Computed values

monoclinic Lu1 S2 (space group C2/m, #12), temperature: 300
functional: r²SCAN
κL,c(300 K) from DFT (r2SCAN) + phonon BTE: 6.63 W/(m K)